Computed values

- CaI2 (space group R-3m), S substituting for I, 1 in 24: BEEF-vdW (remark: doubtful: differences from other cells or methods may come from unequal k-meshes, smearings or other settings) maximum atom-resolved spin moment 0.438 μB